Calculated properties

| Formula | Symmetry | System | Method | Result |
|---|---|---|---|---|
| AlLiP2S6 | Fdd2 | temperature: 300 | r2SCAN | phonon thermal conductivity κph in the direction where it is highest, from the Boltzmann equation with r2SCAN at room temperature 1.56 W/m·K; Tr(κL)/3 of the isotopically pure material at room temperature (BTE, r2SCAN functional) 1.19 W/m·K; fractional four-phonon contribution to the inverse lifetime of heat-carrying phonons at room temperature from Boltzmann transport theory at the r2SCAN level 14 %; thermal-conductivity-weighted median phonon mean free path at room temperature from r2SCAN BTE calculations 8.5 nm |
| Be2NaKSb2 | P-6m2 | temperature: 300, grain: 50 | r2SCAN | phonon thermal conductivity κph in the direction where it is highest, from the Boltzmann equation with r2SCAN at room temperature 7.78 W/m·K; Tr(κL)/3 of the isotopically pure material at room temperature (BTE, r2SCAN functional) 5.57 W/m·K; fractional four-phonon contribution to the inverse lifetime of heat-carrying phonons at room temperature from Boltzmann transport theory at the r2SCAN level 27 %; thermal-conductivity-weighted median phonon mean free path at room temperature from r2SCAN BTE calculations 25.6 nm; fraction of bulk lattice thermal conductivity retained at a grain size of 50 nm at room temperature (r2SCAN) 58 % |
| Zn2Na2O3 | C2/m | temperature: 300 | r2SCAN | phonon thermal conductivity κph in the direction where it is highest, from the Boltzmann equation with r2SCAN at room temperature 6.13 W/m·K; lowest directional κL at room temperature (r2SCAN) 3.26 W/m·K; r2SCAN anisotropy ratio (max/min) of the lattice thermal conductivity κL at room temperature 1.9; Tr(κL)/3 of the isotopically pure material at room temperature (BTE, r2SCAN functional) 4.98 W/m·K; mode-averaged phonon linewidth normalized by frequency at room temperature with the r2SCAN meta-GGA 3.4 %; fractional four-phonon contribution to the inverse lifetime of heat-carrying phonons at room temperature from Boltzmann transport theory at the r2SCAN level 9 % |
| TiCu4Te4 | P-43m | temperature: 300 | r2SCAN | phonon thermal conductivity κph in the direction where it is highest, from the Boltzmann equation with r2SCAN at room temperature 5.01 W/m·K; Tr(κL)/3 of the isotopically pure material at room temperature (BTE, r2SCAN functional) 5.05 W/m·K; fractional four-phonon contribution to the inverse lifetime of heat-carrying phonons at room temperature from Boltzmann transport theory at the r2SCAN level 12 %; thermal-conductivity-weighted median phonon mean free path at room temperature from r2SCAN BTE calculations 135.7 nm; κph,a (300 K, r2SCAN BTE) 5.01 W/m·K; b-axis lattice thermal conductivity at room temperature from the Boltzmann transport equation with r2SCAN 5.01 W/m·K |
| InLi3K2O4 | P21/c | - | r2SCAN | phonon thermal conductivity κph in the direction where it is highest, from the Boltzmann equation with r2SCAN at room temperature 2.13 W/m·K; thermal-conductivity-weighted median phonon mean free path at room temperature from r2SCAN BTE calculations 13.9 nm; Tr(κL)/3 of the isotopically pure material at room temperature (BTE, r2SCAN functional) 1.62 W/m·K; fractional four-phonon contribution to the inverse lifetime of heat-carrying phonons at room temperature from Boltzmann transport theory at the r2SCAN level 16 % |
| cobalt diphosphide (CoP2) | P21/c | temperature: 300 | r2SCAN | phonon thermal conductivity κph in the direction where it is highest, from the Boltzmann equation with r2SCAN at room temperature 64.68 W/m·K; lowest directional κL at room temperature (r2SCAN) 45.35 W/m·K; r2SCAN anisotropy ratio (max/min) of the lattice thermal conductivity κL at room temperature 1.4; Tr(κL)/3 of the isotopically pure material at room temperature (BTE, r2SCAN functional) 57.19 W/m·K; mode-averaged phonon linewidth normalized by frequency at room temperature with the r2SCAN meta-GGA 0.2 %; fractional four-phonon contribution to the inverse lifetime of heat-carrying phonons at room temperature from Boltzmann transport theory at the r2SCAN level 4 % |
| spinel Rh2MgO4 | - | temperature: 300 | r2SCAN | phonon thermal conductivity κph in the direction where it is highest, from the Boltzmann equation with r2SCAN at room temperature 55.94 W/m·K; worst-direction phonon thermal conductivity kph at room temperature (Boltzmann transport, r2SCAN) 55.94 W/m·K; lattice thermal conductivity anisotropy ratio κ_max/κ_min at room temperature (BTE, r2SCAN) 1.00; Tr(κL)/3 of the isotopically pure material at room temperature (BTE, r2SCAN functional) 56.23 W/m·K; r2SCAN Boltzmann-equation mean phonon linewidth relative to frequency at room temperature 0.5 %; r2SCAN BTE coherent share of κ_lat at room temperature 1 % |
| BaSi2B2O8 | P-3 | temperature: 300 | r2SCAN | phonon thermal conductivity κph in the direction where it is highest, from the Boltzmann equation with r2SCAN at room temperature 5.98 W/m·K; Tr(κL)/3 of the isotopically pure material at room temperature (BTE, r2SCAN functional) 4.39 W/m·K; fractional four-phonon contribution to the inverse lifetime of heat-carrying phonons at room temperature from Boltzmann transport theory at the r2SCAN level 17 %; thermal-conductivity-weighted median phonon mean free path at room temperature from r2SCAN BTE calculations 4.2 nm |